Calculated properties

According to AM05, a neutral Si antisite on the Ta site (SiTa) in Ta2TiZrSi8 in No. 38 (periodic cell with 36 atoms) has a DOS near EF (about ±0.4 eV) of 0.380 states/eV per atom.
At the MS2 level, CaMg8Rh4 in I4/mmm (remark: doubtful: the average over energy may be far from the value at the Fermi level itself, and can even change the other way) shows a DOS near EF (about ±0.4 eV) of 0.485 states/eV per atom.
At the DFT (r2SCAN) level, a Hg-on-Ga substitution (HgGa) (4-fold site) in Ga3Pd4La2Si in No. 21 (1 out of 9) shows a DOS near EF (about ±0.4 eV) of 0.532 states/eV per atom.
According to DFT (r2SCAN), a neutral Ti self-interstitial (Ti(i)) in MnTi4Se8 in No. 119 (periodic cell with 26 atoms) has a DOS near EF (about ±0.4 eV) of 0.492 states/eV per atom, a near-EF spin polarization of 58.11 %, a net spin magnetic moment per cell of 17.45 Bohr magnetons and a largest atomic spin magnetic moment of 4.426 Bohr magnetons.
At the AM05 level, Ni2AgCuIn8 in P422 shows a DOS near EF (about ±0.4 eV) of 0.450 states/eV per atom.
According to AM05, Hf3Ni4Ge2Si2 in Immm has a DOS near EF (about ±0.4 eV) of 0.376 states/eV per atom.
According to DFT (PBEsol), IrMnHf2 in No. 123 has a DOS near EF (about ±0.4 eV) of 0.454 states/eV per atom.
At the vdW-DF-cx level, MgRuNi2C in P4/mmm (remark: doubtful: the average over energy may be far from the value at the Fermi level itself, and can even change the other way) shows a DOS near EF (about ±0.4 eV) of 0.491 states/eV per atom.
According to GFN1-xTB (tight binding), 4H-niobium diselenide in No. 187 has a DOS near EF (about ±0.4 eV) of 1.116 states/eV per atom.
According to vdW-DF3-opt1, a S-on-F substitution (SF) (2-fold site) in AgPdF4 in No. 15 (1 out of 16) has a DOS near EF (about ±0.4 eV) of 0.417 states/eV per atom.
At the DFT (r2SCAN) level, CdI2-type hafnium ditelluride (remark: doubtful) shows a DOS near EF (about ±0.4 eV) of 0.178 states/eV per atom.
At the r2SCAN+SOC level, In5Ga2As2Sb5 in Cm shows a DOS near EF (about ±0.4 eV) of 0.038 states/eV per atom.
At the PBEsol+D3 level, hcp Cu in P63/mmc shows a DOS near EF (about ±0.4 eV) of 0.350 states/eV per atom.
According to DFT (r2SCAN), a neutral Zr vacancy (next to 3 Ni, 6 Si and 5 Zr) in Zr4NiSi4 in C2/m (27-atom cell) (remark: doubtful: the average over energy may be far from the value at the Fermi level itself, and can even change the other way) has a DOS near EF (about ±0.4 eV) of 0.452 states/eV per atom.
According to hybrid DFT (HSE06), Al3V2 in No. 83 has a DOS near EF (about ±0.4 eV) of 0.434 states/eV per atom.
At the DFT-LDA level, Ag5IrSc6 in No. 12 shows a DOS near EF (about ±0.4 eV) of 0.842 states/eV per atom.
At the DFT (PBEsol) level, a Li-on-Pd substitution (LiPd) in Ga2Au3Pd3 in No. 189 (1 out of 9) shows a DOS near EF (about ±0.4 eV) of 0.375 states/eV per atom.
According to DFT (r2SCAN), neutral N in an interstitial position (N(i)) in AuPt9Rh2 in No. 123 (periodic cell with 24 atoms) has a DOS near EF (about ±0.4 eV) of 1.239 states/eV per atom.
At the hybrid DFT (HSE06) level, neutral H in an interstitial position (H(i)) in ZnPt2Ca in No. 12 (periodic cell with 36 atoms) shows a DOS near EF (about ±0.4 eV) of 0.266 states/eV per atom.
According to SG4, V8Ti3ZrN4 in No. 107 has a DOS near EF (about ±0.4 eV) of 0.815 states/eV per atom and a mixing enthalpy with respect to P4/nmm TiV2N and P4/nmm ZrV2N of 25.16 meV per atom.
According to DFT (PBEsol), Li substituting for Ag (next to 9 Ag and 1 Sc) in ScAg5 in P4/mmm (1 in 20) has a DOS near EF (about ±0.4 eV) of 0.447 states/eV per atom.
According to DFT-LDA, a Zn-on-Al substitution (ZnAl) (site 1 of 2) in AlGa3N3As in No. 8 (1 out of 4) has a DOS near EF (about ±0.4 eV) of 0.051 states/eV per atom.
At the HISS level, NiHf2P in No. 11 shows a DOS near EF (about ±0.4 eV) of 0.385 states/eV per atom.
At the r2SCAN+SOC level, an Al-on-Si substitution (AlSi) (site 1 of 2) in dizirconium silicide in No. 157 (1 out of 9) shows a DOS near EF (about ±0.4 eV) of 0.806 states/eV per atom.
According to DFT (PBEsol), Mn substituting for Ni (site 2 of 2) in CoPt4Ni2Cu in P4mm (12.5% Mn) has a DOS near EF (about ±0.4 eV) of 1.158 states/eV per atom, a near-EF spin polarization of -27.21 %, a net spin magnetic moment per cell of 20.37 Bohr magnetons and a largest atomic spin magnetic moment of 3.285 Bohr magnetons.
At the BLYP level, a Co-on-Cu substitution (CoCu) (site 3 of 4) in Cu4Ag in No. 129 (x_Co = 12.5%) shows a DOS near EF (about ±0.4 eV) of 0.479 states/eV per atom, a near-EF spin polarization of -40.47 %, a net spin magnetic moment per cell of 1.514 Bohr magnetons and a largest atomic spin magnetic moment of 1.611 Bohr magnetons.
According to LAK, CaRhSiN in P4/nmm has a DOS near EF (about ±0.4 eV) of 0.169 states/eV per atom.
According to rVV10, PtZr2HfTe8 in No. 156 has a DOS near EF (about ±0.4 eV) of 0.323 states/eV per atom.
According to hybrid DFT (HSE06), a neutral Si vacancy (VSi) (site 1 of 5) in Ru8GeSi7 in No. 123 (periodic cell with 32 atoms) has a DOS near EF (about ±0.4 eV) of 0.166 states/eV per atom.
According to DFT (PBEsol), a Bi-on-As substitution (BiAs) (site 1 of 2) in Ca8As5Se in No. 82 (1 out of 10) has a DOS near EF (about ±0.4 eV) of 0.413 states/eV per atom.
At the DFT-LDA level, LaRu in P63/mmc (remark: doubtful) shows a DOS near EF (about ±0.4 eV) of 0.614 states/eV per atom.
At the DFT (PBEsol) level, a neutral Ti vacancy (site 4 of 4) in Ti4TaRu3Al2 in P4mm (40-atom cell) shows a DOS near EF (about ±0.4 eV) of 0.787 states/eV per atom.